When cubic SrZrO3 (Pm-3m) is calculated with LAK (remark: doubtful), the directionally averaged hole effective mass (harmonic mean) is 1.928 m₀.